{"formula": "Si2ON2", "sg": "Cmc21", "case": "interstitial W", "xc": "DFT-HSE06", "remark": "a lower state may be missing; a charge may not be stable; a further charge may be stable; the carriers may be the host's own; this method missed its lab check", "lowest stable charge state [e]": -4}
{"formula": "Al-site Ti at the symmetric tilt grain boundary with (101) boundary plane and [010] tilt axis in θ-CuAl2", "case": "most stable site, one solute atom per 0.92 nm²", "xc": "DFT-r2SCAN", "remark": "a lower structure of the clean boundary exists", "d_min(Ti-Cu) at the Ti solute [Å]": 2.73, "d_min(Ti-Al) at the Ti solute [Å]": 2.78, "Bader charge of the titanium solute [e]": 1.15, "Hirshfeld-partitioned magnetic moment of solute Ti [μB]": 0.00, "Ti solute Voronoi volume [Å^3]": 16.9}
{"formula": "diamond cubic elemental silicon", "case": "boron interstitial (B_i), charge 0, spin 1/2, about Cs symmetry, nucleus: Si with 4 Si at 2.33 to 2.36 Å, 3.26 Å from the atom with the most spin", "xc": "PBEsol on HSE06 geometries", "remark": "this charge is never the stable one", "integrated spin magnetization in the atom's Voronoi volume [electrons]": 0.113}
{"formula": "amorphous InGaZnO4 of low density (4.75 g/cm³)", "case": "O atom (bonded to 2 In, 1 Ga and 1 Zn; 2.34 Å from the defect) at an O vacancy (charge +2; the missing O was bonded to 1 In, 1 Ga and 1 Zn; nearest metals Zn at 1.7 Å, In at 2.3 Å, Ga at 2.3 Å, Ga at 3.3 Å and Zn at 3.5 Å)", "xc": "HSE06 on r2SCAN geometries", "remark": "such values missed their lab check; a learned potential made the glass", "oxygen-17 quadrupolar coupling C_Q [MHz]": -4.46}
{"formula": "Cu at the (11-22)[1-100] symmetric tilt boundary in hexagonal close-packed Ru", "case": "substituting for Ru, 4.23 solute atoms per nm²", "xc": "LAK + Landauer transport", "remark": "the same calculation in r2SCAN missed its lab check on pure metals' clean boundaries; may not be converged", "RA_doped − RA_clean [fΩ m²]": 0.197, "specific resistance [fΩ m²]": 0.590, "electron reflection coefficient R (mean) [%]": 49.8, "Landauer conductance per unit area [×10¹⁵ S/m²]": 0.8442}
{"formula": "ordinary-density a-SiO2 from a bond-switching model, with one extra Ca atom", "case": "charge +2, Fermi level at mid-gap, mean over cells' lowest sites", "xc": "DFT-r2SCAN", "remark": "not checked against measurements; the glass is a bond-switching model", "solution energy with bulk calcium as the reference state [eV]": -1.91, "solution energy relative to a free Ca atom [eV]": -4.02}
{"formula": "gaseous SeMe(SH)", "case": "name: methyl(sulfanyl)selenium", "xc": "ωB97M-V//ωB97X-D3(BJ)", "Se(4p) character of the attached electron's orbital at the anion's equilibrium geometry [%]": 53, "S(3p) character of the attached electron's orbital at the anion's equilibrium geometry [%]": 41, "RMS radius of the excess-electron orbital in the relaxed anion [Å]": 2.2}
{"formula": "Hf(NMe2)4 adsorbed on diamond(100)-(2×1), with one H on each dimer atom", "case": "coverage 0.99 per nm², intact", "xc": "rev-vdW-DF2//r2SCAN+rVV10", "remark": "not checked against measurements", "adsorption energy, negative when adsorption is favourable [eV]": -0.61}
{"formula": "gas-phase reaction La(NEtMe)3 → La(NEtMe)2 + NEtMe", "xc": "ωB97M(2)//PBE0-D3(BJ)", "remark": "not checked against measurements", "BDE_298 [kJ/mol]": 328.8}
{"formula": "gaseous SiMe3(vinyl)", "case": "name: vinyltrimethylsilane", "xc": "ωB97X-D3(BJ)", "Hirshfeld partial charge on silicon [e]": 0.39, "Hirshfeld group charge of each methyl ligand [e]": -0.09, "Hirshfeld partial charge on the CH=CH2 group [e]": -0.11}
{"formula": "a proton bound to O at the 180° domain wall on (010) in polar orthorhombic (Pca21) HfO2", "case": "with the tetragonal pattern kept and the polar layers in register, charge +1, defect at (0.25, 0.75, 0.25) of the non-polar parent's cell, 3-fold O site, one defect per 53 Å² of wall", "xc": "PBEsol on r2SCAN+rVV10 geometries", "remark": "not checked against measurements; the proton changes its anion as the wall passes; uncorrected for its images' field, which can attract the wall", "unsigned energy difference of the defect between the two domains [eV]": 0.008}
{"formula": "Al on Zr's site in a stack of monoclinic ZrO2(010) between TiN(001) electrodes with 5.5 more O per nm²", "case": "3.4 Å from the electrode's outer plane at interface 1, in the monoclinic ZrO2, at a site bonded to 7 O, 9.2×10¹³ per cm²", "xc": "DFT-PBEsol", "remark": "one site in one model; the defect moves or rebonds away from this site; includes a wider rearrangement of the stack; not checked against measurements", "ΔEf at the electrode EF, fcc Al and hcp Zr as chemical-potential references [eV]": 1.69}
{"formula": "Br⁻ formation from gaseous AlBr2I by electron-induced ion-pair dissociation, leaving AlBrI⁺", "xc": "r2SCAN-D4//ωB97X-D3(BJ)", "remark": "not checked against measurements", "minimum energy thermochemically required for the reaction at 0 K [eV]": 8.24}
{"formula": "HN(CH3)2 on the Al/Ni-terminated (110) surface of NiAl", "xc": "detailed balance with unit sticking on r2SCAN+rVV10//rev-vdW-DF2", "remark": "the same calculation in rev-vdW-DF2 missed its lab check on binding energies", "log10 of the thermal desorption rate constant k_des in s⁻¹ at 200 °C": 5.0, "log10 of the thermal desorption rate constant k_des in s⁻¹ at 300 °C": 7.0, "log10 of the thermal desorption rate constant k_des in s⁻¹ at 400 °C": 8.4}
{"formula": "gas-phase DEA process e⁻ + Zn(OSiH3) → Zn + SiH3O⁻", "xc": "r2SCAN-D4//ωB97X-D3(BJ)", "remark": "not checked against measurements", "minimum energy thermochemically required for the reaction at 0 K [eV]": -0.98}
{"formula": "(101) face of alpha-cristobalite SiO2 carrying 4.9 hydroxyls per square nanometre as single silanols", "case": "intact adsorbed Al(OMe)3, coverage 0.61 per nm²", "xc": "r2SCAN on r2SCAN+rVV10 geometries", "ΔE_vac relative to the adsorbate-free surface [eV]": -0.01}